DFT results

PET-MAD-S 1.6 (machine-learned potential) predicts that Ba2Cd2BiAsF2 [P4mm] (1 + 1 superlattice) has a bulk modulus of 41 GPa.